DFT results

PBE+D3(BJ) gives a sheet of Sb2Se2Te (two layers, turned 180°, Se over Te) (remark: doubtful) an IP of 4.45 eV.
r²SCAN+D3(BJ) gives a sheet of GaSe (two layers, parallel, Se over Se) an IP of 5.83 eV.
rev-vdW-DF2 gives an isolated sheet of PbBr2 (two layers, parallel, Br over Pb) an IP of 7.08 eV.
HSE06@PBE predicts that a sheet of InTe (two layers, turned 180°, Te over a hollow) has an IP of 5.19 eV.
DFT-LDA gives an isolated sheet of BiSbSeTe2 (two layers, parallel, Te over Se) an IP of 5.17 eV.
optB88-vdW gives an isolated sheet of WS2 (two layers, parallel, S over S) an IP of 5.67 eV.
HSE gives an isolated sheet of GeBrI (two layers, turned 180°, I over Ge) (remark: doubtful) an IP of 6.93 eV.
HSEsol gives an isolated sheet of GaTe (two layers, turned 180°, Te over Ga) an IP of 5.30 eV.
optB88-vdW gives an isolated sheet of InGaO2 (two layers, turned 180°, O over a hollow) (remark: doubtful) an IP of 7.66 eV.
DFT-LDA predicts that a sheet of SnBiSbS4 (two layers, turned 180°, S over a deeper S) (remark: doubtful) has an IP of 5.85 eV.
PBE0@PBE gives an isolated sheet of Sb2Se3 an IP of 6.00 eV.
DFT-LDA predicts that an isolated sheet of PtSSe (two layers, turned 180°, Se over Se) (remark: doubtful) has an IP of 6.05 eV.
RPBE+D3 gives an isolated sheet of InSbSe2Te (remark: doubtful) an IP of 5.58 eV.
r²SCAN+D3(BJ) gives a sheet of Bi2S3 an IP of 6.65 eV.
HSE gives an isolated sheet of LaLuGeI2 (two layers, parallel, I over I) (remark: doubtful: the run may have ended in a false, metastable or unconverged electronic or spin state) an IP of 4.24 eV.
r²SCAN+rVV10 predicts that an isolated sheet of MoTe2 (two layers, turned 180°, Te over Te) has an IP of 5.08 eV.